Calculated properties

copper gold iodide CuAuI₂ (space group P4̄m2) / PET-OMAD-S+D3(BJ) (machine-learned potential) / CuI–AuI mixing energy (F4̄3m endmembers as reference): 4.652 meV/atom